First-principles data

β-RbCrCl3 was studied in rev-vdW-DF2, where its largest spin moment on one atom equals 3.631 μB.
CsNpAgS3 (cesium neptunium silver sulfide) [No. 63] (+3.6% (001) biaxial strain) was studied in r2SCAN meta-GGA, where its largest spin moment on one atom equals 3.186 μB.
CrSCl [No. 156] was studied in r²SCAN+rVV10, where its largest spin moment on one atom equals 3.086 μB.
MnCO3 [No. 13] (120-degree spiral spin configuration) was studied in GGA-PBEsol, where its largest spin moment on one atom equals 4.470 μB and its energy relative to the parallel start equals -24.98 meV per Mn atom. In experiments on MnCO3 (calcite, R-3c), the ordered moment is 5 μB (for Mn).
Sr2CuF6 (strontium copper fluoride) [No. 64] was studied in LDA+U, where its largest spin moment on one atom equals 0.746 μB.
cubic perovskite TlNiF3 (+2% (110) biaxial strain) was studied in DFT-LDA, where its largest spin moment on one atom equals 1.527 μB.
Within r²SCAN+rVV10, Sr2FeCuO4 (strontium iron copper oxide) [No. 12] (under an applied pressure of 3 GPa) is found to have a largest spin moment on one atom of 2.552 μB.
Y2CoAgO6 [R-3] (on the lattice of Y2CoCuO6) was studied in HSE06 hybrid DFT (remark: doubtful), where its largest spin moment on one atom equals 0.726 μB.